DFT results

Q: What does the RPA on formation and cohesion (on PBEsol's orbitals) give for CrB-type NbB in Cmcm?
A: The random-phase-approximation (RPA) formation energy is -0.85 eV per atom.

Q: What does PBE give for ZnZr(BO3)2 in P-31c?
A: The magnetic moment per atom is 0.00 μB/atom.

Task: estimate the r²SCAN result for triclinic Co3V2O9 in P-1.
Answer: formation energy from the elements -1.82 eV per atom

Q: What does rev-vdW-DF2 give for hexagonal AcCl2F in P6_3/mmc?
A: The formation energy from the elements is -3.23 eV per atom.

Q: What does r²SCAN give for monoclinic Zr8TiO in C2/m?
A: The formation energy from the elements is -0.56 eV per atom.

Q: What does HSEsol give for RaAl2Se4 in P2/m?
A: The magnetic moment per atom is 0.00 μB/atom.

Q: What does r²SCAN give for orthorhombic Ti3P in Pnma?
A: The formation energy from the elements is -0.89 eV per atom.

Q: What does r²SCAN give for hexagonal YMgSi in P-62m?
A: The mean atomic volume is 21.6 Å³ per atom.

Task: estimate the r²SCAN result for Mg5Ni3Sb in C222 (no spin).
Answer: formation energy from the elements -0.20 eV per atom

As measured, Cs2TeCl6 (Fm-3m) has a density of 3.5 g/cm³ (K2PtCl6 type, 298 K, pycnometry in CCl4).
Task: estimate the r2SCAN+rVV10 result for vacancy-ordered double perovskite cesium hexachlorotellurate in Fm-3m.
Answer: calculated density 3.60 g/cm³, E_compound − E_competing phases -107 meV per atom and cohesive energy 2.94 eV per atom

Task: estimate the r²SCAN result for SrAgSi in P-6m2.
Answer: magnetic moment per atom 0.00 μB/atom

Q: What does r²SCAN give for tetragonal EuTa2Os4Si2 in I4/mmm?
A: The shear modulus μ is 101 GPa and the Young's modulus E is 255 GPa.

Q: What does r²SCAN give for cubic Ni2ZnSb in Fm-3m?
A: The calculated density is 9.28 g/cm³, the E_compound − E_competing phases is 175 meV per atom, the cohesive energy is 3.41 eV per atom and the N(EF) is 0.33 per eV per atom.

Task: estimate the rev-vdW-DF2 result for trigonal Mg2ZrBr6 in P3m1.
Answer: computed band-gap energy 1.12 eV

Q: What does r²SCAN give for tetragonal Sr5Pt2Pb in I4/mcm?
A: The calculated density is 6.50 g/cm³, the E_compound − E_competing phases is -6 meV per atom, the cohesive energy is 3.67 eV per atom and the N(EF) is 0.52 per eV per atom.

Q: What does r2SCAN+rVV10 give for trigonal YAgZn2Te4 in P3m1?
A: The calculated density is 5.85 g/cm³, the E_compound − E_competing phases is 29 meV per atom and the cohesive energy is 3.39 eV per atom.

Task: estimate the r²SCAN result for tetragonal RbK2FeO5 in I4/mcm.
Answer: magnetic moment per atom 0.11 μB/atom

Task: estimate the r2SCAN+U result for rhombohedral Cr4Si3F24 in R-3.
Answer: mean atomic volume 11.3 Å³ per atom

Task: estimate the r2SCAN+rVV10 result for orthorhombic V3O2F4 in Pbcn.
Answer: maximum on-site magnetic moment 1.77 μ_B, μ_0M_s 0.82 T and ferromagnetic stabilization energy relative to the lowest competing magnetic order 2 meV per magnetic atom

Q: What does PBE give for Cs6NaBiTe in P-6?
A: The computed band-gap energy is 0.44 eV.

Q: What does an optimally tuned hybrid with spin-orbit coupling give for SnIBr in Pnma?
A: The computed band-gap energy is 3.25 eV.

Task: estimate the r²SCAN result for rhombohedral Cs3SbS3 in R3m.
Answer: mean atomic volume 38.1 Å³ per atom

Task: estimate the r²SCAN result for orthorhombic Sc2Ti2MnPt5 in Cmcm.
Answer: formation energy from the elements -1.03 eV per atom

Q: What does HSE06+D3 give for orthorhombic CuAuS in Cmme?
A: The computed minimum vertical gap between the valence and conduction bands is 1.52 eV, the calculated density is 9.32 g/cm³ and the E_compound − E_competing phases is 90 meV per atom.